Calculated properties

| crystal | system | functional | remark | transition-state energy referenced to the vapor-phase reactant [eV] |
|---|---|---|---|---|
| the reaction CH3CH(CH3)OH* → CH3CH(CH3)O* + H* on Mo(110) precovered with 2.3 acac per nm² | 1.75 nm² cell, acac: acetylacetonate | optB88-vdW//rev-vdW-DF2 | the same calculation in rev-vdW-DF2 missed its lab check on clean surfaces' barriers; the layer has a lower arrangement that the search missed; any barrier to entering the layer is left out | -0.47 |
| reaction Rh(EtCp)(cod)* → Rh(EtCp)* + cod* on Rh(111) precovered with 5.7 CO per nm² | 1.57 nm² cell, cod: 1,5-cyclooctadiene | RPBE//rev-vdW-DF2 | the barrier may be too high, as the path starts above the reactants' lowest state; any barrier to entering the layer is left out; DFT didn't follow the whole path | 2.47 |
| CH3CH2I(ads) → CH2CH2I(ads) + H(ads) on Ru(0001) with 0.6 nm⁻² of preadsorbed para-cymene | 1.59 nm² cell, cymene: p-cymene | RPBE//rev-vdW-DF2 | any barrier to entering the layer is left out; the saddle is mainly another motion than the bond's breaking; a reactant or product has no intact minimum; further bonds break past the saddle | -0.09 |
| N2H4(ad) → 2 NH2(ad) on Ir(111) (CO precoverage: 7.8 nm⁻²) | A = 1.03 nm² | RPBE//rev-vdW-DF2 | the layer rearranges into a higher form than its reference, and a lower one may exist; any barrier to entering the layer is left out; the saddle is mainly another motion than the bond's breaking | 0.67 |
| the reaction Si3H8* → SiH3SiHSiH3* + H* on Si-terminated TaSi2(10-12) precovered with 15.7 F per nm² | 1.53 nm² cell | optB88-vdW//rev-vdW-DF2 | the same calculation in rev-vdW-DF2 missed its lab check on clean surfaces' barriers; the layer has a lower arrangement that the search missed; the surface itself rearranges; counts from the reactant's rearranged layer; the top may be too high, as its layer is in a higher form than the reactant's; the search may have missed a lower arrangement of the layer; may include a further rebuilding of the surface | 0.72 |
| SiH3Cl(a) → SiH3(a) + Cl(a) on Si-terminated t-MoSi2(112) predosed to a coverage of 5.6 I atoms/nm² | A = 1.24 nm² | RPBE//rev-vdW-DF2 | the barrier may be too high, as the path starts above the reactants' lowest state; the surface itself rearranges; the layer rearranges into a higher form than its reference, and a lower one may exist; the search may have missed a lower arrangement of the layer | 2.70 |